First-principles data

compound; space group; system; method; total spin magnetic moment of the cell [μB]; maximum spin magnetic moment on a single atom [μB]
AgBiF₄; I4₁md, #109; Pb_{Bi} defect, substituted fraction x = 1/4; DFT-PBEsol; 1; 0.294